DFT results

## Cd2Zn3Te5 (space group R3m), neutral Cd monovacancy (site 1 of 2), supercell of 40 atoms
DFT-r2SCAN results
mean radial displacement of the defect's first coordination shell (positive outward): -0.262 angstrom
maximum host-atom displacement: 0.270 angstrom